{"compound": "Ag2ZnGeS4", "space_group": "I-42m", "system": "(110) surface", "method": "r2SCAN", "E_vac − E_VBM [eV]": 6.17}
{"compound": "cubic Au3Ge2P6Si3", "space_group": "I-43m, #217", "system": "(110) surface plane", "method": "r2SCAN", "E_vac − E_VBM [eV]": 5.15}
{"compound": "orthorhombic cadmium tellurite", "space_group": "Pbca, #61", "system": "(100) surface plane", "method": "r2SCAN+rVV10", "E_vac − E_VBM [eV]": 6.49}
{"compound": "rhombohedral NNaSn", "space_group": "R3m, #160", "system": "(11-20) surface plane", "method": "r2SCAN+rVV10", "E_vac − E_VBM [eV]": 3.86}
{"compound": "Zn4SbPI2", "space_group": "I-42m", "system": "(001) surface", "method": "r2SCAN+rVV10", "E_vac − E_VBM [eV]": 5.48}
{"compound": "CdZnSb3As", "space_group": "P21/c", "system": "(100) surface", "method": "r2SCAN", "E_vac − E_VBM [eV]": 4.52}
{"compound": "cubic perovskite strontium metasilicate", "system": "(211) surface plane", "method": "r2SCAN", "E_vac − E_VBM [eV]": 6.03}
{"compound": "tetragonal CaSn4Te5", "space_group": "I4/m, #87", "system": "(310) surface plane", "method": "r2SCAN+rVV10", "E_vac − E_VBM [eV]": 4.34}
{"compound": "cubic trifluoramine oxide", "space_group": "Pa-3, #205", "system": "(210) surface plane", "method": "r2SCAN+rVV10", "E_vac − E_VBM [eV]": 10.04}
{"compound": "tetragonal GaLaLi2S4", "space_group": "I-42m, #121", "system": "(100) surface plane", "method": "r2SCAN", "E_vac − E_VBM [eV]": 6.94}
{"compound": "rhombohedral IrO12Y6", "space_group": "R-3, #148", "system": "(0001) surface plane", "method": "r2SCAN", "E_vac − E_VBM [eV]": 5.79}
{"compound": "orthorhombic O4SbSc", "space_group": "Cmmm, #65", "system": "(010) surface plane", "method": "r2SCAN", "E_vac − E_VBM [eV]": 7.72}